formula, space group, method, remark, result
rhombohedral AlSc3GaN5, R3m, PET-OMat-S (machine-learned potential), -, isotropic shear modulus μ (Hill approximation) 124.5 GPa; VRH Young's modulus 308.7 GPa; elastic stiffness constant C11 396.9 GPa; elastic stiffness constant C12 114.6 GPa; elastic stiffness constant C13 78.76 GPa; elastic stiffness constant C33 438.3 GPa
cubic LiTiPtAl, F-43m, GGA-PBEsol, -, "lowest zone-centre optic mode frequency (negative when imaginary) 207.2 cm-1; relative permittivity ε_r (electronic contribution, averaged over directions) 20.41; average κ_L at 300 K 20.15 W/m-K; directionally averaged lattice thermal conductivity at 300 K without isotope scattering 20.80 W/m-K; directionally averaged long-wavelength refractive index 4.518; signed birefringence (n_ε − n_ω) 0.000"
trigonal Ta2Ti4C3N3, P3m1, r²SCAN, -, phonon-limited basal-plane resistivity at 300 K 52.93 micro-ohm cm; e-ph resistivity at 300 K (I ∥ c) 44.39 micro-ohm cm; electron-phonon coupling constant λ 0.599; electronic MFP λ_e (T = 300 K) 4.108 nm
hexagonal CdHgO2, P63/mmc, r2SCANh, -, calculated energy gap 1.7 eV
tetragonal Mg2TiCu, I4/mmm, BLYP, -, density of states within about 0.2 eV of the Fermi energy 0.673 states/eV per atom
Cd2PbO4, C2/m, MACE-MPA-0+D3(BJ) (machine-learned potential), -, formation energy from the elements -1.1 eV atom⁻¹
monoclinic Mg3Zn2S2SeTe2, Cm, GGA-PBEsol, doubtful, "relative permittivity ε_r (electronic contribution, averaged over directions) 6.020; directionally averaged long-wavelength refractive index 2.454"
trigonal CaMg2PAs, P3m1, DFT-LDA, -, "lowest zone-centre optic mode frequency (negative when imaginary) 137.5 cm-1; relative permittivity ε_r (electronic contribution, averaged over directions) 8.776; directionally averaged long-wavelength refractive index 2.962"